r2SCAN run on SrMgZn₂ in Pnma, No. 62 finished: optical reflectivity R at 450 nm = 60 %, optical reflectivity R at 550 nm = 70 %, optical reflectivity R at 633 nm = 75 %, optical reflectivity R at 650 nm = 75 %
r2SCAN run on SrLa2Ni4Ga2 in C2/m finished: La 5d orbital occupancy per atom = 2.4, La 5d-band center vs. E_F (occupied states) = -2.02 eV, La 4f orbital occupancy per atom = 0.2, La 4f-band center vs. E_F (occupied states) = -1.52 eV, Ni 3d orbital occupancy per atom = 8.9, Ni 3d-band center vs. E_F (occupied states) = -1.80 eV
r2SCAN shifted to the HSE06 gap run on CdMnPoO₆ in P3̄1c, No. 163 finished: calculated onset energy in excess of the band gap E_g = 0.38 eV, direct optical absorption onset E_onset at 10 μm⁻¹ = 3.16 eV, absorption coefficient at 589 nm from direct transitions = 0.00 per μm, ideal solar cell efficiency for a 0.5 μm thick absorber with direct absorption only = 5.7 %
r2SCAN run on SrRu2As2 in I4/mmm finished: bulk modulus B_0 = 84 GPa